Simulation summary

GGA-PBEsol run on GaIn5As6 [Cm] finished: cell volume per atom = 27.3 Å³/atom
r2SCAN+rVV10 run on Pb3S2Se [I4/mmm] finished: cell volume per atom = 27.2 Å³/atom
SevenNet-0 (machine-learned potential) run on CsSbO3 [Pm-3m] finished: cell volume per atom = 14.7 Å³/atom
SevenNet-l3i5 (machine-learned potential) run on ordered Sn0.75Ge0.25O2 [Immm] finished: cell volume per atom = 11.9 Å³/atom
PBE+D3(BJ) run on PbSrBr2I2 [C2/m] finished: cell volume per atom = 40.8 Å³/atom
MEAM (force field) run on B2 CoAl [Pm-3m] finished: cell volume per atom = 11.7 Å³/atom
GGA-PBE run on HfTiZr2O8 [P-42m] finished: cell volume per atom = 11.0 Å³/atom
PET-MAD-S 1.6+D3(BJ) (machine-learned potential) run on In2AlP2As [Cm] finished: cell volume per atom = 24.4 Å³/atom